RuAl (Pm-3m), step along [011] on the Al-ended (100) surface, unreconstructed, one layer high, from the vicinal (6 -1 1) surface with terraces 12.6 Å wide, third lowest-energy edge termination in PBEsol at midway chemical potentials, whose least coordinated atom is Al with 7 neighbours, with 1 fewer Al atom per period than the crystal and its terraces would have by PBEsol (remark: the same calculation in r2SCAN+rVV10 missed its lab check) => ledge energy per edge period with μ at the mean of its pure-element bounds 2303 meV, step line energy at the midpoint of the chemical potential range bounded by the pure elements 546.9 meV/Å, ledge energy per edge period in equilibrium with a pure ruthenium reservoir 1689 meV, ledge energy per edge period in equilibrium with a pure aluminum reservoir 2917 meV
Rh (Fm-3m), open step along [11-2] on the (111) surface, unreconstructed, one layer high, from the vicinal (465) surface with terraces 13.3 Å wide by PBEsol (remark: the same calculation in r2SCAN+rVV10 missed its lab check) => E$_{step}$ per period along the step 1084 meV, step formation energy β per unit length 234.4 meV/Å